[PBEsol] Si: silicon with 3 B, 1 N and 1 H added, and 3 Si removed, in charge state −2, structure 12bf53: energy from the start = -2.03 eV
[PBEsol] HfO2: polar orthorhombic HfO2 with 1 Al and 3 H added, and 1 Hf removed, structure b2d27c: energy from the start = -0.89 eV
[r2SCAN meta-GGA] GaN: GaN with 2 C added and 1 N removed, structure 938499: energy from the start = -0.62 eV
[PBEsol] SiO2: α-quartz with 1 B, 1 Na and 1 H added, and 1 O removed, in charge state +2, structure aa67d4: energy from the start = -2.59 eV